Computed values

[G0W0 from r2SCAN (with r2SCAN's spin-orbit coupling added)] PbO in Aem2: minimum vertical band gap from one-shot GW with spin-orbit coupling = 2.73 eV, lowest direct bandgap relative to the fundamental bandgap (one-shot GW with spin-orbit interaction) = 0.23 eV